Computed values

compound	symmetry	case	method	remark	result
FePdSb4	P2_1/c	-	PET-OMat-S (machine-learned potential)	-	volume 22.2 Å³/atom
trizinc diantimonide (Zn3Sb2)	P-1	(1 0 0)-oriented surface, 12.7 Å thin film	WC	doubtful: it includes the strain energy of another functional's geometry	surface energy 0.37 J/m2
PrAlH6	R-3m	-	mTASK	-	largest spin moment on one atom 1.845 μB
K4InBr2Cl3	C2/m	-	PET-OMAD-S (machine-learned potential)	-	volume 32.3 Å³/atom